First-principles data

r2SCAN run on VWIr2 [P4/mmm], neutral Ir-on-V antisite, 32-atom cell finished: mean radial displacement of the defect's first coordination shell (positive outward) = 0.002 Å, greatest distance moved by any host atom = 0.041 Å
AM05 run on monoclinic Rb₂PdPtO₄ [Pm], neutral Pt vacancy (V_Pt), 32-atom supercell (remark: doubtful: the average over energy may be far from the value at the Fermi level itself, and can even change the other way) finished: mean density of states in a window of roughly ±0.4 eV centred on E_F = 0.764 states/eV per atom
r2SCAN run on monoclinic Ga₅Al₂P₄Sb₃ [Cm], neutral Ga-on-P antisite defect (Ga_P) (site 1 of 4), 42-atom supercell finished: mean radial displacement of the defect's first coordination shell (positive outward) = 0.038 Å, greatest distance moved by any host atom = 0.074 Å
r2SCAN run on rhombohedral La₂PtPd(112̄0) [R3̄m], t_film = 4.2 Å finished: mean nearest-neighbour distance = 2.809 Å, slab thickness between the outermost nuclei = 2.111 Å, minimum interatomic distance = 2.798 Å
r2SCAN run on tetragonal SiSn [I4̄m2], substitutional Ge on the Sn site (Ge_Sn) (next to 4 Sn), 10% Ge doping finished: lattice parameter a = 4.208 Å, c-axis length = 29.93 Å, average bond length at the dopant site (4 nearest neighbors) = 2.622 Å, relative change in volume per atom = -2.094 %
r2SCAN+D3(BJ)-ATM run on tetragonal Ta₄Ru₃Al(110) [P4/mmm], t_film = 10.6 Å finished: mean density of states in a window of roughly ±0.2 eV centred on E_F = 0.518 states/eV per atom
PBEsol run on trigonal Y₃Ag₂Al [P3̄m1] finished: calculated E_g = 0.00 eV
rev-vdW-DF2 run on hexagonal WVS₂Te₂ [P6̄m2], substitutional Sb on the vanadium site (Sb_V), 1 in every 4 substituted finished: mean density of states in a window of roughly ±0.4 eV centred on E_F = 0.533 states/eV per atom, spin polarization near the Fermi level = 0.89 %, total spin magnetic moment of the cell = 2.598 μB, max. atomic spin moment m_s = 0.879 μB
PBEsol+DMFT run on Heusler NbCo₂Al [Fm3̄m], substitutional Zr on the Nb site (Zr_Nb), 1 in every 8 substituted finished: maximum PM-phase persistent d-shell moment = 0.597 μB, largest instantaneous d-shell magnetic moment = 1.711 μB
PET-OMat-S (machine-learned potential) run on hexagonal Hf₃Co₂Au₃ [P6̄2m] (remark: without LO-TO splitting) finished: highest-frequency Γ mode without LO–TO splitting = 205 cm^-1
BEEF-vdW run on trigonal In₄NP₃(112̄0) [P3m1], t_film = 6.0 Å finished: VBM depth below vacuum = 5.43 eV
PBEsol run on monoclinic NiCo2Se4 [C2/m], (001) surface, 5.3 Å film finished: E_vac − E_F = 4.98 eV
r2SCAN run on HfZr2NbZn8 [Cm], neutral Zr vacancy (next to 1 Hf, 12 Zn and 3 Zr), 36-atom cell finished: mean radial displacement of the defect's first coordination shell (positive outward) = -0.015 Å, greatest distance moved by any host atom = 0.238 Å
HISS run on monoclinic AgSnMnTe₃(100) [P2₁/m], t_film = 15.1 Å finished: net magnetization = 0.67 μB/atom
PBEsol run on hexagonal Sc₂TeS [P6₃/mmc], neutral S vacancy (V_S), 32-atom supercell finished: mean density of states in a window of roughly ±0.4 eV centred on E_F = 0.488 states/eV per atom
PBEsol run on tetragonal La₄HfAs₅(100) [I4], t_film = 4.7 Å finished: mean nearest-neighbour distance = 2.787 Å, slab thickness between the outermost nuclei = 4.251 Å, minimum interatomic distance = 2.546 Å
PBEsol run on monoclinic YLuZn₂P₂O₂ [P2/m] finished: E_f = -1.90 eV/atom
PBEsol+DMFT run on rhombohedral V₂Nb₃Ta₂C₇ [R3m] finished: maximum PM-phase persistent d-shell moment = 0.190 μB, largest instantaneous d-shell magnetic moment = 1.780 μB
r2SCAN+SOC run on tetragonal La₂Pt₃AgGe₄ [P4̄m2], neutral Ge vacancy (V_Ge) (site 2 of 3), 30-atom supercell finished: mean density of states in a window of roughly ±0.4 eV centred on E_F = 0.465 states/eV per atom
HSE06 run on tetragonal Rb₂NiF₄ [I4/mmm], neutral Rb vacancy (V_Rb), 28-atom supercell (remark: doubtful: the run may have ended in a false, metastable or unconverged electronic or spin state) finished: calculated widest band gap in the vicinity of the Fermi level = 3.864 eV, calculated electronic gap between occupied and empty levels = 0.337 eV, max. atomic spin moment m_s = 2.253 μB
PBEsol run on monoclinic Au₅Zn₂(001) [C2/c], t_film = 7.3 Å finished: surface energy per unit area = 1.03 J m-2
PET-OMat-S (machine-learned potential) run on orthorhombic Zr₃MoRu₂Si₃ [Amm2] finished: V/N = 16.3 Å³/atom
r2SCAN run on Ag2CuSnSe4 [I-4] finished: lattice parameter a = 5.962 Å, c-axis length = 11.47 Å
r2SCAN+rVV10 run on tetragonal RhPdNi₂Ge₂ [P4mm], neutral Pd-on-Ge antisite defect (Pd_Ge) (next to 4 Ni, 4 Pd and 1 Rh), 24-atom supercell finished: mean density of states in a window of roughly ±0.4 eV centred on E_F = 0.680 states/eV per atom